Computed values

[DFT (r2SCAN)] LaPd4Sb (space group Cmmm, #65): resistivity–mean free path product along the worst axis = 23.0 ×10⁻¹⁶ Ω m²